According to ωB97M-V//ωB97X-D3(BJ), the gas-phase ion-pair formation e⁻ + NHEt → MeCH=NH⁺ + H⁻ + e⁻ (parent molecule: ethylaminyl radical) (remark: not checked against measurements) has a thermochemical threshold energy at 0 K of 9.74 eV.

According to HSE, cubic Y6Pt13Al4 in Im-3m, #229 (r2SCAN structure) has a ballistic conductance per area (across the (001) plane) of 0.239 ×10¹⁵ S/m², a ballistic conductance per area (across the (110) plane) of 0.239 ×10¹⁵ S/m² and a ballistic conductance per area (across the (111) plane) of 0.240 ×10¹⁵ S/m².